First-principles data

- (11-20) EuCdPb surface (No. 186), 5.0 Å thick film: HSE (remark: doubtful) calculated VBM–CBM gap 0.34 eV
- Fe2Ni3 (No. 12): optB86b-vdW calculated VBM–CBM gap 0.00 eV
- ZrNbGa (I4/mmm), (100) surface, 5.7 Å film: GGA-PBEsol calculated VBM–CBM gap 0.00 eV
- Sc5SiSeS3 (No. 8): HSE calculated VBM–CBM gap 0.00 eV
- CaRu4Ge6 (I-42m): PBEsol+DMFT calculated VBM–CBM gap 0.00 eV
- Ag2ZnAsSe4 (I-4): r²SCAN calculated VBM–CBM gap 0.00 eV
- (110) RuCuAl2 surface (No. 225), 4.2 Å thick film: HSE calculated VBM–CBM gap 0.00 eV
- Ti2PdGe2 (No. 127): DFT-LDA calculated VBM–CBM gap 0.00 eV
- Ba3ScTi2O9 (P-3m1): HSE (remark: doubtful: the cell isn't fully relaxed) calculated VBM–CBM gap 0.00 eV
- (100) SrMgIn3 surface (No. 119), 7.0 Å thick film: HISS calculated VBM–CBM gap 0.00 eV
- MgCdZnSe3 (No. 156): HISS calculated VBM–CBM gap 2.45 eV
- (11-20) dichromium carbide surface (No. 166), 5.5 Å thick film: HSE03 calculated VBM–CBM gap 0.00 eV
- Sr2YCu3O6, (101)-oriented slab, thickness ≈ 11 Å, indices referred to the ordered cell: HSE calculated VBM–CBM gap 0.00 eV
- (11-20) Rb3HCl2 surface (No. 164), 9.0 Å thick film: r²SCAN calculated VBM–CBM gap 3.31 eV
- hcp yttrium (No. 194): HSE03 calculated VBM–CBM gap 0.00 eV; vs lab value: band gap 0 eV (α, a metal, no gap)
- TaNiB (No. 63): WC calculated VBM–CBM gap 0.00 eV
- AgTeCl5F (No. 107): HSE calculated VBM–CBM gap 0.00 eV
- (010) GaAl2P2Sb surface (No. 8), 6.0 Å thick film: HSE12s+SOC calculated VBM–CBM gap 0.86 eV
- (110) Y2PdGa surface (No. 123), 4.9 Å thick film: WC calculated VBM–CBM gap 0.00 eV
- Pt3S2Se4, sheet: HSE calculated VBM–CBM gap 2.05 eV
- HfGeO4 (I41/amd): HSE calculated VBM–CBM gap 6.29 eV
- ordered In0.75Al0.25As0.25Sb0.75 (No. 8): BLYP calculated VBM–CBM gap 0.00 eV
- CaNbRh2 (P4/mmm), (110) surface, 4.4 Å film: rev-vdW-DF2 calculated VBM–CBM gap 0.00 eV
- ordered LaCuAs0.5P0.5 (No. 12): vdW-DF-cx calculated VBM–CBM gap 0.00 eV